Calculated properties

Task: estimate the r2SCAN result for the (102) surface of Ti3O5 (C2/m).
Answer: WF 3.3 eV